First-principles data

| compound | space group | theory | calculated Eg^dir − Eg (optimally tuned hybrid) [eV] |
|---|---|---|---|
| HfLaNO2 | Ima2 | an optimally tuned hybrid (PBE-based, with a spin-orbit correction) | 0.05 |
| AlLiTe2 | Cc | an optimally tuned hybrid (PBE-based, with a spin-orbit correction) | 0.04 |
| BaCuFS | P4/nmm | an optimally tuned hybrid (PBE-based, with a spin-orbit correction) | 0.00 |
| LiSrP | P63/mmc | an optimally tuned hybrid (PBE-based, with a spin-orbit correction) | 0.03 |
| BaC2CdO6 | R-3c | an optimally tuned hybrid (PBE-based, with a spin-orbit correction) | 0.19 |
| antifluorite ORb2 | - | an optimally tuned hybrid (PBE-based, with a spin-orbit correction) | 0.67 |
| CdO7S2 | P2_1 | an optimally tuned hybrid (PBE-based, with a spin-orbit correction) | 0.05 |
| KLaAlF7 | P21 | an optimally tuned hybrid (PBE-based, with a spin-orbit correction) | 0.00 |
| AgF2K | I4_1/amd | an optimally tuned hybrid (PBE-based, with a spin-orbit correction) | 0.46 |